Simulation summary

Q: What does HSE06 with spin-orbit coupling, on the junction's k-mesh give for CuInSnS4 [Imma]?
A: The computed band gap of the junction's crystal, with spin-orbit coupling is 1.32 eV.

Q: What does HSE06 with spin-orbit coupling, on the junction's k-mesh give for Sr2AuSb [Fm-3m]?
A: The computed band gap of the junction's crystal, with spin-orbit coupling is 0.70 eV.

Task: estimate the HSE06 with spin-orbit coupling, on the junction's k-mesh result for Ag3BiMg2O6 [R-3c].
Answer: computed band gap of the junction's crystal, with spin-orbit coupling 1.53 eV

Q: What does HSE06 with spin-orbit coupling, on the junction's k-mesh give for ordered Mg0.5Zn0.5S [P-4m2]?
A: The computed band gap of the junction's crystal, with spin-orbit coupling is 3.78 eV.

Task: estimate the HSE06 with spin-orbit coupling, on the junction's k-mesh result for Ag3Mg2SbO6 [R-3c].
Answer: computed band gap of the junction's crystal, with spin-orbit coupling 2.35 eV

Task: estimate the HSE06 with spin-orbit coupling, on the junction's k-mesh result for RbZn4P3 [R-3m] (donors: 5, acceptors: 5, bias: 0.3).
Answer: computed band gap of the junction's crystal, with spin-orbit coupling 1.16 eV

Q: What does HSE06 with spin-orbit coupling, on the junction's k-mesh give for Mg2OS [Pmmn]?
A: The computed band gap of the junction's crystal, with spin-orbit coupling is 4.36 eV.